formula	space group	method	theoretical min. direct gap [eV]
orthorhombic MgGaAlSnO6	Pna2_1	r2SCAN meta-GGA	3.51